[hybrid DFT (HSE06)] rhombohedral Ga₃O₃(PO₄) in R3m, O vacancy (V_O), site 9b at 0.23 0.77 0.2 (remark: further charges may be stable): transition level above valence band (+2/0) = 3.28 eV, transition level below conduction band (+2/0) = 2.15 eV
[hybrid DFT (HSE06)] monoclinic CaBi₂O₄ in C2/m, substitutional Gd on the Ca site (Gd_Ca) (remark: 4f levels left out): transition level above valence band (+1/0) = 2.90 eV, transition level below conduction band (+1/0) = 0.02 eV
[hybrid DFT (HSE06)] tetragonal Al₂SiTe in I4̄2d, substitutional B on the Si site (B_Si): transition level above valence band (0/-1) = 0.04 eV, transition level below conduction band (0/-1) = 1.54 eV
[PBE0] rutile SnO2 in P42/mnm, F on O's site next to Ga on Sn's site: transition level above valence band (+1/0) = 0.77 eV
[hybrid DFT (HSE06)] Zr2SeS3 in C2/m, N on Se's site: transition level above valence band (0/-1) = 0.01 eV, transition level below conduction band (0/-1) = 1.33 eV
[r2SCAN with HSE06 band edges] Sr3CaO4 in Cmmm, interstitial Ca (remark: further charges may be stable): transition level above valence band (+2/+1) = 4.72 eV, transition level below conduction band (+2/+1) = 0.09 eV, transition level above valence band (+1/0) = 4.79 eV, transition level below conduction band (+1/0) = 0.02 eV
[hybrid DFT (HSE06)] monoclinic Ba₂TiO₄ in P2₁/c, substitutional K on the Ba site (K_Ba), site 4e at 0.31 0.16 0.07 (remark: further charges may be stable): transition level above valence band (+1/-1) = 1.04 eV, transition level below conduction band (+1/-1) = 4.72 eV
[DFT (r2SCAN)] ferroelectric orthorhombic HfO₂, Sr-Ti pair (Sr_Hf–Ti_Hf) (remark: the host may rearrange around Sr_Hf–Ti_Hf(+1); the host may rearrange around Sr_Hf–Ti_Hf(0)): transition level above valence band (+1/0) = -0.01 eV
[hybrid DFT (HSE06)] 2H-CuScO2 in P63/mmc, interstitial Sc (remark: further charges may be stable): transition level above valence band (-1/-3) = 2.97 eV, transition level below conduction band (-1/-3) = 0.70 eV
[r2SCAN with HSE06 band edges] Sr2YTaO6 in P21/c, O vacancy, site 4e at 0.18 0.02 0.27 (remark: further charges may be stable): transition level above valence band (+2/+1) = 3.50 eV, transition level below conduction band (+2/+1) = 1.97 eV, transition level above valence band (+1/0) = 4.45 eV, transition level below conduction band (+1/0) = 1.03 eV
[hybrid DFT (HSE06)] monoclinic ZnZrNb₂O₈ in P2, Zn vacancy (V_Zn): transition level above valence band (+1/-2) = 1.37 eV, transition level below conduction band (+1/-2) = 3.48 eV
[r2SCAN with HSE06 band edges] high-BaSi₂O₅, O vacancy (V_O), site 4e at 0 0.77 0.25 (remark: further charges may be stable): transition level above valence band (+2/0) = 3.69 eV, transition level below conduction band (+2/0) = 2.88 eV
[hybrid DFT (HSE06)] YScO2Se in P21/m, Se vacancy (remark: further charges may be stable): transition level above valence band (+2/+1) = 1.70 eV, transition level below conduction band (+2/+1) = 1.54 eV, transition level above valence band (+1/0) = 2.40 eV, transition level below conduction band (+1/0) = 0.85 eV
[r2SCAN with HSE06 band edges] monoclinic Ca₄Nb₂O₉ in P2₁/c, substitutional N on the O site (N_O), site 4e at 0.48 0.21 0.22 (remark: further charges may be stable): transition level above valence band (+3/+2) = 1.42 eV, transition level below conduction band (+3/+2) = 3.53 eV, transition level above valence band (+2/+1) = 2.14 eV, transition level below conduction band (+2/+1) = 2.81 eV, transition level above valence band (+1/-1) = 2.17 eV, transition level below conduction band (+1/-1) = 2.78 eV
[hybrid DFT (HSE06)] lead titanium oxide (PbTi₂O₆) in #12, Tb on the Pb site (remark: further charges may be stable; 4f levels left out): transition level above valence band (+2/-1) = 0.72 eV, transition level below conduction band (+2/-1) = 1.50 eV
[r2SCAN with HSE06 band edges] triclinic Mg₄TiN₄ in P1̄, N self-interstitial (Nᵢ) (remark: further charges may be stable): transition level above valence band (0/-1) = 1.93 eV, transition level below conduction band (0/-1) = 0.86 eV, transition level above valence band (-1/-3) = 2.76 eV, transition level below conduction band (-1/-3) = 0.03 eV